| formula | symmetry | case | theory | remark | result |
|---|---|---|---|---|---|
| InGaZnO4 in a low-density amorphous state at 4.75 g/cm³ | - | O atom (neighbours Zn at 2.04 Å (which has 4 O), In at 2.11 Å (5 O), In at 2.15 Å (6 O), In at 2.20 Å (5 O)), defect-free, quenched sample 5 | LAK ΔSCF on r2SCAN geometries | not checked against measurements; a learned potential made the glass | O 1s core-level binding energy shift relative to the O average in the defect-free film -0.30 eV |
| monoclinic HfO2(-111) hydroxylated to 2.3 bridged and 2.3 terminal OH groups/nm² | - | O atom (bonded to C, and to Hf of the surface; one of 2 alike) of intact adsorbed CO2, coverage 0.76 per nm² | HSE06 ΔSCF on r2SCAN+rVV10 geometries | not checked against measurements; at best metastable, as a reacted form is lower | O 1s binding energy shift relative to O bonded to C in gas-phase CO2 -4.42 eV |
| bare CoSi2(111), ending in a Si-Co-Si trilayer | - | O atom (in C2H3O; bonded to C, and to Si of the surface) of reacted acetic acid (split into C2H3O (on Co and Si) and OH (on Si)), coverage 0.91 per nm² | RPBE ΔSCF on r2SCAN+rVV10 geometries | not checked against measurements; other products may be lower | O 1s binding energy shift relative to O bonded to C in gas-phase AcOH (work function of the adsorbate-free surface added) -1.33 eV |
| amorphous indium gallium zinc oxide with an atomic ratio of In:Ga:Zn = 3:1:2 | - | O atom (of those within 4 Å) whose 1s level changes most at an O vacancy (charge +2) | r2SCAN ΔSCF | not checked against measurements; a learned potential made the glass; without the cell's charged background, about 0.2 eV higher per unit of positive charge; some sites include a lasting rearrangement of the glass | ΔEB(O 1s) relative to the O average in the defect-free film (mean of 21 sites) 0.38 eV; O 1s core-level shift (CLS) from the mean O 1s BE of the defect-free film, minimum across 21 sites -0.47 eV; O 1s chemical shift with respect to the average O 1s binding energy in the defect-free film, highest of 21 sites 1.21 eV; avg. ΔBE(O 1s) (3 sites bonded to 2 In + 1 Ga + 1 Zn, vs. mean O BE of the defect-free film) 0.46 eV; O 1s core-level binding energy shift relative to the O average in the defect-free film, averaged over the 3 sites bonded to 2 In and 2 Zn 0.52 eV; mean shift in O 1s core-electron binding energy (ΔCEBE) across the 3 sites whose first coordination shell is 3 In, measured from the O average in the defect-free film -0.17 eV |
| amorphous In-Zn-O with In:Zn = 1:3 | - | O atom (neighbours Zn at 1.98 Å (which has 4 O), Zn at 1.99 Å (4 O), Zn at 2.06 Å (3 O), In at 2.10 Å (5 O); 2.74 Å from the defect) at an O vacancy (charge 0; the missing O was bonded to 2 In and 2 Zn; nearest metals Zn at 1.6 Å, Zn at 1.8 Å, In at 1.9 Å, In at 2.8 Å and Zn at 2.9 Å) | HSE06 ΔSCF on r2SCAN geometries | not checked against measurements; a learned potential made the glass | O 1s core-level binding energy shift relative to the O average in the defect-free film 0.24 eV |
| 4H-SiC | P63mc | interstitial O, 4H polytype, charge -2, atom: O with 4 Si at 1.77 to 1.79 Å and 2 C at 2.31 Å, part of the defect | PBEsol ΔSCF on r2SCAN geometries | such values missed their lab check | O 1s BE shift referenced to the oxygen-on-carbon defect with charge +2 -4.28 eV |
| amorphous indium gallium zinc oxide with an atomic ratio of In:Ga:Zn = 4:1:1 | - | O atom (neighbours Ga at 1.96 Å (which has 5 O), In at 2.19 Å (6 O), In at 2.19 Å (5 O), In at 2.32 Å (7 O); 3.99 Å from the defect) at an O vacancy holding one H (charge -1; as H on metal; the missing O was bonded to 3 In and 1 Zn; nearest metals Ga at 1.7 Å, In at 1.7 Å, In at 2.5 Å, In at 2.9 Å and Zn at 3.2 Å) | HSE06 ΔSCF on r2SCAN geometries | not checked against measurements; a learned potential made the glass; metals trap two of the electrons, and in HSE06 such forms are almost never as stable as charge +1; without the cell's charged background, about 0.2 eV higher per unit of positive charge | O 1s core-level binding energy shift relative to the O average in the defect-free film -0.44 eV |
| amorphous indium gallium zinc oxide with an atomic ratio of In:Ga:Zn = 1:4:1 | - | O atom (of a hydroxyl; neighbours Ga at 1.86 Å (which has 4 O), In at 2.11 Å (5 O); H at 0.994 Å; 0.99 Å from the defect) at interstitial H (charge -1; as a hydroxyl; nearest metals Ga at 2.4 Å, In at 2.4 Å, Ga at 2.6 Å, Ga at 2.7 Å and Ga at 3.3 Å) | LAK ΔSCF on r2SCAN geometries | a learned potential made the glass; metals trap two of the electrons, and in HSE06 such forms are almost never as stable as charge +1; includes a lasting rearrangement of the glass; without the cell's charged background, about 0.2 eV higher per unit of positive charge | O 1s core-level binding energy shift relative to the O average in the defect-free film 1.49 eV |